[HSE06] Y₃IrRhPtZn₃ [P3]: density of electronic states g(E) within roughly 0.4 eV on either side of the Fermi level = 0.453 states/eV per atom
[HSE06] Ti₃MoGa₂ intermetallic [P4/mmm]: density of electronic states g(E) within roughly 0.4 eV on either side of the Fermi level = 0.416 states/eV per atom